First-principles data

With r2SCAN+rVV10, we obtain for a wurtzite Al0.67Sc0.33N(0001) film sandwiched between Ti-terminated TiN(111) electrodes under short-circuit conditions (8 cation planes thick, ordered alloy with zigzag chains of the rarer cation, rock-salt TiN strained to fit the film, abrupt single-domain model, polarized from bottom to top, with one added N atom in the layer of cation plane 5 from the bottom, one per 55 Å², neutral cell) (remark: not checked against measurements; the electrode is strained by up to 5.6%) an E_f of the added N vs. N2 at 0 K (uncorrected) of 2.42 eV, an electrons transferred from defect to bottom-electrode atoms (Bader) of -0.16, an electrons transferred from defect to top-electrode atoms (Bader) of 0.13 and a Bader charge of the added N of -1.43 e.